Simulation summary

strained cells' stresses (r²SCAN+rVV10) predicts that Sb2SeS2 (R-3m) has a longitudinal modulus, as AMSET was given it of 65 GPa.
r2SCAN gives W2RbO6 (R3m) (no spin) a density of 6.69 g/cm³, a cohesive energy of 6.05 eV/atom and a states at Fermi level of 0.931 per eV per atom.
HSE06 gives MgSc2O4 (Fd-3m) a calculated band gap of 5.72 eV.
r2SCAN gives the (01-15) surface of Ni4Be3Si (R-3m) (no spin) a surface energy of 2.28 J/m².